formula & space group & case & functional & result \\
\hline
Ca6ZrS8 & Fm-3m & - & PET-OMat-S (machine-learned potential) & lowest optical-branch frequency at the BZ center (negative for an imaginary mode) 102.5 cm^-1; average lattice thermal conductivity at room temperature 4.919 W/(m K); isotropic average of the lattice thermal conductivity tensor at room temperature in the absence of isotopic disorder 4.997 W/(m K) \\
InGaSc2N4 & R3m & - & DFT-PBEsol & lowest optical-branch frequency at the BZ center (negative for an imaginary mode) 69.46 cm^-1; mean high-frequency relative permittivity 7.027; static refractive index n(0) averaged over directions 2.651 \\
RhNiCu & P4mm & - & SevenNet-0 (machine-learned potential) & lowest optical-branch frequency at the BZ center (negative for an imaginary mode) 78.03 cm^-1 \\
Hf2ZrCN2 & I4/mmm & - & PET-OMAD-S (machine-learned potential) & lowest optical-branch frequency at the BZ center (negative for an imaginary mode) 124.4 cm^-1 \\
Cd2Ge2AsP3 & C2 & - & PET-OMat-S (machine-learned potential) & lowest optical-branch frequency at the BZ center (negative for an imaginary mode) 55.61 cm^-1 \\
K2PbI4 & C2/m & - & DFT-HSE06 & lowest optical-branch frequency at the BZ center (negative for an imaginary mode) 32.60 cm^-1 \\
Nb2Ti3Ir & R-3m & in the Zr2Ti3Ir lattice & SevenNet-0 (machine-learned potential) & lowest optical-branch frequency at the BZ center (negative for an imaginary mode) -26.21 cm^-1 \\
In2GaAlSb4 & Cm & - & PET-OMAD-S (machine-learned potential) & lowest optical-branch frequency at the BZ center (negative for an imaginary mode) 40.09 cm^-1 \\
Na2CdGeTe2Se2 & C2 & in the Ag2CdGeTe2Se2 lattice & DFT-PBEsol & lowest optical-branch frequency at the BZ center (negative for an imaginary mode) 16.58 cm^-1 \\
CaRhO6I & P312 & - & MACE-MPA-0+D3(BJ) (machine-learned potential) & lowest optical-branch frequency at the BZ center (negative for an imaginary mode) 165.8 cm^-1 \\
InB3P2Sb2 & C2 & - & DFT-r2SCAN & lowest optical-branch frequency at the BZ center (negative for an imaginary mode) 98.81 cm^-1 \\
GdFe2 & F-43m & - & DFT-PBEsol & lowest optical-branch frequency at the BZ center (negative for an imaginary mode) 134.4 cm^-1 \\
Y4FeRuNi2 & I4/mmm & ε_biax = -0.75% in the (110) plane & DFT-PBEsol & lowest optical-branch frequency at the BZ center (negative for an imaginary mode) 86.65 cm^-1 \\
PbCd3Se2Te2 & Amm2 & - & PET-MAD-S 1.6 (machine-learned potential) & lowest optical-branch frequency at the BZ center (negative for an imaginary mode) 20.87 cm^-1 \\
CsGaTe2 & C2/c & in the CsGaSe2 lattice & DFT-PBEsol & lowest optical-branch frequency at the BZ center (negative for an imaginary mode) 42.51 cm^-1 \\
PbLaZnNbO6 & R3 & - & DFT-PBEsol & lowest optical-branch frequency at the BZ center (negative for an imaginary mode) 83.08 cm^-1; mean high-frequency relative permittivity 5.968; static refractive index n(0) averaged over directions 2.443; birefringence (ne − no) -0.016 \\